Computed values

r²SCAN predicts that the (010) face of Ag2HgS3SnTe in Cm (4.1 Å film) has an electron affinity (EA) of 4.87 eV.
r2SCAN+D3(BJ) predicts that a sheet of TiS2 (titanium disulphide) in C2/m (4 layers) has an electron affinity (EA) of 5.91 eV.
HISS gives the (100) face of GaIn2P2Sb in I-4m2 (8.4 Å film) an electron affinity (EA) of 3.77 eV.
HSE12 gives the (11-20) surface of MgCdHg2Te4 in R3m (11.5 Å film) an electron affinity (EA) of 3.91 eV.
HSE predicts that the (001) face of Rh2WO6 (rhodium tungsten oxide) in P42/mnm (4.5 Å film) (remark: doubtful: this k-mesh is coarse for a metal) has an electron affinity (EA) of 4.28 eV.
GGA-PBEsol gives the (11-20) face of Ge4S2Se3Sn in R3m (7.8 Å film) (remark: doubtful: the cells may differ in a second way, such as a distortion that only some of them made, so their differences needn't come from the stated change) an electron affinity (EA) of 4.04 eV.
HSE gives the (101) face of MnFe2F8 (manganese iron fluoride) in I-42m (8.7 Å film) (remark: not the ground state) an electron affinity (EA) of 6.43 eV.
HSE predicts that a sheet of Al2S3 (dialuminum trisulfide) has an electron affinity (EA) of 3.42 eV.
GGA-PBEsol predicts that the (100) face of Br2HK in I4/mcm (10.9 Å film) has an electron affinity (EA) of 2.23 eV.
AM05 gives the (001) face of SeTe in P212121 (5.6 Å film) an electron affinity (EA) of 3.47 eV.
LAK gives the (100) face of ordered Sc0.5In0.5N in Pmma (11.3 Å film) an electron affinity (EA) of 3.82 eV.
r²SCAN predicts that the (11-20) face of CsCeS2 (cesium cerium sulfide) in R-3m (4.2 Å film) has an electron affinity (EA) of 2.11 eV.
r2SCAN+D3(BJ) gives the (001) surface of NaH in Fm-3m (14.3 Å film) an electron affinity (EA) of 0.62 eV.
HSE predicts that the (10-10) face of Al2O3 (aluminum(III) oxide) in P63/mmc (7.8 Å film) has an electron affinity (EA) of 2.86 eV. In the lab, Al2O3 (phase not stated) shows an electron affinity of 1 eV.
r²SCAN predicts that the (101) face of AlPo2Tl in I4/mcm (5.4 Å film) has an electron affinity (EA) of 3.42 eV.
HSE gives the (110) face of Ag2GeHgSe2Te2 in Fmm2 (12.3 Å film) (remark: doubtful: the cells may differ in a second way, such as a distortion that only some of them made, so their differences needn't come from the stated change) an electron affinity (EA) of 4.73 eV.
HISS+SOC gives a (001) film of ZrS2 (zirconium disulphide) (about 13 Å thick) an electron affinity (EA) of 5.17 eV.
SCAN+rVV10 gives the (001) face of As2BaP in C2/m (13.5 Å film) an electron affinity (EA) of 3.33 eV.
GGA-PBEsol predicts that the (010) surface of MgCd2SSe2 in Cmc21 (10.9 Å film) has an electron affinity (EA) of 4.26 eV.
r²SCAN predicts that the (010) face of anticotunnite dilithium sulfide (3.8 Å film) has an electron affinity (EA) of 1.35 eV.
r2SCAN+rVV10 gives the (010) face of Rb4NiO4 (rubidium nickel oxide) in C2/m (6.3 Å film) an electron affinity (EA) of 0.69 eV.
HSE06+D3 gives a sheet of S7SeSn2Zr2 in Pm (1 layer) an electron affinity (EA) of 5.99 eV.
WC predicts that the (010) face of OsBiSe (osmium bismuth selenide) in P21/c (6.4 Å film) has an electron affinity (EA) of 4.41 eV.
WC predicts that the (001) surface of KAs in P212121 (5.8 Å film) has an electron affinity (EA) of 0.49 eV.
GGA-PBEsol predicts that a neutral selenium vacancy (next to 3 Sb) in a sheet of InSSbSe2 (35-atom cell) (remark: doubtful) has an electron affinity (EA) of 4.61 eV.
TASK gives the (110) face of half-Heusler RhSbTh (11.7 Å film) an electron affinity (EA) of 2.62 eV.
r²SCAN predicts that the (10-11) face of LaYO3 (lanthanum yttriate) in R-3 (9.8 Å film) has an electron affinity (EA) of 0.84 eV.
PBEsol+D3(BJ) predicts that the (100) face of SrCl4 (strontium chloride) in P-1 (15.3 Å film) has an electron affinity (EA) of 4.79 eV.
optB88-vdW predicts that a sheet of Ag2HfCl6 (silver hafnium chloride) in P-31m (1 layer) has an electron affinity (EA) of 4.49 eV.
GGA-PBEsol gives the (10-10) face of HgPo (mercury polonide) in P3121 (13.3 Å film) an electron affinity (EA) of 4.25 eV.
HSE predicts that the (010) surface of KBa2BiO5 in Immm (12.9 Å film) has an electron affinity (EA) of 3.17 eV.
GGA-PBEsol predicts that the (010) surface of Ba2HgAsSb in P21/m (14.1 Å film) has an electron affinity (EA) of 3.10 eV.